Computed values

## ZrTa2C2(105) surface (space group #71)
r2SCAN+rVV10 results
surface energy σ: 2.81 J/m²

## NaGa2PSe2(001) surface (space group #119)
r2SCAN+rVV10 results
remark: may be polar
surface energy σ: 1.03 J/m²

## Hf2TiN(10-10) surface (space group #194)
r2SCAN results
surface energy σ: 1.90 J/m²

## K2MnSe2(010) surface (space group #72)
r2SCAN results
surface energy σ: 0.21 J/m²

## calcium ferrite-type CaAl2O4(100) surface (space group #62)
r2SCAN results
surface energy σ: 1.45 J/m²

## AgCuHgSnTe4 (space group I-4), (101) surface, another cut
r2SCAN results
surface energy σ: 0.39 J/m²

## CeTmRu(111) surface (space group #62)
r2SCAN results
surface energy σ: 1.30 J/m²

## Ti2AlB6(0001) surface (space group #191)
r2SCAN results
surface energy σ: 1.56 J/m²

## Ca4MgCu(311) surface (space group #216)
r2SCAN results
surface energy σ: 0.63 J/m²

## Li3YPt2(001) surface (space group #12)
r2SCAN results
surface energy σ: 0.65 J/m²

## SrZnO2(10-10) surface (space group #152)
r2SCAN results
surface energy σ: 1.13 J/m²

## ordered Mg0.5Cd0.5GeP2(001) surface (space group #82)
r2SCAN+rVV10 results
surface energy σ: 1.03 J/m²

## YNbN2(110) surface (space group #62)
r2SCAN results
surface energy σ: 1.78 J/m²

## Ti3GaC4(100) surface (space group #221)
r2SCAN results
surface energy σ: 1.47 J/m²

## CsCl-type TmIr(211) surface
r2SCAN results
surface energy σ: 1.87 J/m²

## Mn2Si(102) surface (space group #139)
r2SCAN results
surface energy σ: 1.62 J/m²

## Ge3TeSe2(10-11) surface (space group #156)
r2SCAN+D4 results
surface energy σ: 0.43 J/m²

## monoclinic CoV2O6(111) surface
r2SCAN+U+rVV10 results
surface energy σ: 0.96 J/m²

## α-Ti(10-10) surface (space group #194)
r2SCAN+rVV10 results
surface energy σ: 2.45 J/m²
experiment: Ti (P63/mmc): mean surface energy 1.7 J/m²

## Ca2AgGa7 (space group P-4m2), (111) surface
r2SCAN results
surface energy σ: 0.85 J/m²

## Sc2Zn2Al(041) surface (space group #65)
r2SCAN results
surface energy σ: 1.24 J/m²

## Cu2GaAlSe2S2 (space group C2), (11-1) surface
r2SCAN results
surface energy σ: 0.48 J/m²

## Zr6RuBi2(11-21) surface (space group #189)
r2SCAN results
surface energy σ: 1.41 J/m²

## Pd6CuSb(100) surface (space group #225)
r2SCAN results
surface energy σ: 1.45 J/m²

## Y2NiGaSn5 (space group Amm2), (115) surface, no spin
PBEsol results
surface energy σ: 0.94 J/m²

## Zr2ZnGa3(100) surface (space group #8)
r2SCAN results
surface energy σ: 1.63 J/m²

## PrPt2Zn4 (space group P42/mnm), (211) surface
r2SCAN results
surface energy σ: 1.20 J/m²

## Hf2TiN2(01-18) surface (space group #166)
r2SCAN results
surface energy σ: 2.02 J/m²

## NaNbO3(102) surface (space group #33)
r2SCAN results
surface energy σ: 1.12 J/m²

## SrZn3Ga(112) surface (space group #107)
r2SCAN results
surface energy σ: 0.91 J/m²

## Dy2Cu12Ga5(10-10) surface (space group #166)
r2SCAN results
surface energy σ: 1.41 J/m²

## Hf3CuO(010) surface (space group #63)
r2SCAN+rVV10 results
surface energy σ: 1.89 J/m²